{"compound": "Mg3Fe2SnS8", "space_group": "R-3m", "method": "r2SCAN", "calculated least direct gap [eV]": 0.73}
{"compound": "Sc₄Ru₃Cu₄Zn₇", "space_group": "P4/mmm, #123", "method": "r2SCAN", "bulk modulus [GPa]": 121}
{"compound": "Cs₂GeSi", "space_group": "P4̄2m, #111", "method": "HSE06", "calculated band gap [eV]": 0.72}
{"compound": "BaCaIrH5", "space_group": "P4/nmm", "method": "r²SCAN with spin-orbit coupling", "spin splitting at the valence edge in r2SCAN [meV]": 0.000, "Rashba coefficient of the valence edge in r2SCAN [eV Å]": 0.00, "spin splitting at the conduction edge in r2SCAN [meV]": 0.000, "Rashba coefficient of the conduction edge in r2SCAN [eV Å]": 0.00, "valley splitting of the valence edge in r2SCAN [meV]": 0.000}
{"compound": "Ti₂TcPt", "space_group": "Fm3̄m, #225", "method": "r2SCAN", "volume [Å³ per atom]": 15.0}
{"compound": "SnIF", "space_group": "Pnma, #62", "method": "HSE06", "calculated band gap [eV]": 2.58}
{"compound": "YRh3Si2", "space_group": "Imma", "method": "r2SCAN", "density [g/cm³]": 7.99, "energy above competing phases [meV/atom]": -51, "cohesive energy [eV/atom]": 6.09, "states at Fermi level [per eV per atom]": 0.16}
{"compound": "lithium tetrafluoronickelate(II) (Li₂NiF₄)", "space_group": "P1, #1", "method": "r2SCAN", "calculated band gap [eV]": 2.78}
{"compound": "Ag₃Ca₂F₁₃", "space_group": "P1̄, #2", "system": "no spin", "method": "r2SCAN", "volume [Å³ per atom]": 15.1}
{"compound": "K₄Li₂HgS₄", "space_group": "C2/m, #12", "method": "r²SCAN+rVV10", "formation energy [eV per atom]": -1.22}
{"compound": "Li₃Fe₃TiO₈", "space_group": "R3̄m, #166", "method": "r²SCAN+U", "density [g/cm³]": 4.09, "energy above competing phases [meV/atom]": 86}
{"compound": "HfSe3", "space_group": "P21/m", "method": "r²SCAN+rVV10", "formation energy [eV per atom]": -1.17}
{"compound": "Nb₂Mn₃Fe", "space_group": "P6₃/mmc, #194", "method": "PBE with spin-orbit coupling in second variation", "anisotropy constant K in PBE [MJ/m³]": 0.21, "anisotropy energy per magnetic atom in PBE [meV]": 0.027, "orbital moment of the most magnetic atom in PBE [μB]": 0.012}
{"compound": "CuGaSnSe₄", "space_group": "I4̄, #82", "method": "HSE06 with spin-orbit coupling", "calculated band gap [eV]": 1.31, "experiment": "CuGaSnSe4 (tetragonal): band gap 1.42 eV"}
{"compound": "Tl2Pt3SeS3", "space_group": "P-1", "method": "r²SCAN+rVV10", "magnetic moment [μB per atom]": 0.00}
{"compound": "K₂NbClF₆", "space_group": "Fmm2, #42", "method": "HSE06", "calculated band gap [eV]": 4.89}